DFT results

Compound	Symmetry	Case	Theory	Remark	⁴⁷Ti Fermi contact term a_iso [MHz]	A_dip(⁴⁷Ti) (A∥ = A_iso + 2A_dip) [MHz]
anatase titania	No. 141	pair made of a substitutional magnesium impurity at the titanium site and a substitutional nitrogen impurity at the oxygen site (Mg_Ti–N_O), charge 0, spin 1/2, about Cs symmetry, nucleus: Ti with 6 O at 1.90 to 1.97 Å, 4.5 Å from the atom with the most spin, mean of 2 alike	r2SCAN on HSE06 geometries	in a test radical the isotropic part was over 25% off the all-electron value	-0.67	-0.11